First-principles data

Crystal & Symmetry & Case & Functional & Surface energy [J/m2] \\
\hline
Y3Si2 & R-3 & (0001) surface & DFT (r2SCAN) & 1.00 \\
AgBa$_3$IO$_7$(021) & Cmcm & - & DFT (r2SCAN) & 0.61 \\